Calculated properties

Calculations on La$_2$Au$_4$SnBi (space group P-3m1) with r2SCAN yield a formation enthalpy of -0.79 eV/atom.